{"compound": "Pb3Se2Te", "space_group": "P31m", "method": "HSE06 hybrid DFT", "theoretical min. direct gap [eV]": 1.629}